Computed values

Calculations on the CC(O)CHC(CF2)O* → CC(O)CHC(CF)O* + F* step on the (001) face of Al/Cu-terminated η2-CuAl, indexed with b < c < a with harmonic transition-state theory on r2SCAN+rVV10//rev-vdW-DF2 (remark: the same calculation in rev-vdW-DF2 missed its lab check on barriers; the surface itself rearranges) yield a log10 kf(200 °C) in s⁻¹ of 11.5, a log10 kf(300 °C) in s⁻¹ of 11.7, a log10 kf(400 °C) in s⁻¹ of 11.9 and a log10 of the reverse rate constant in s⁻¹ at 300 °C, per site at unit coverages of -3.8.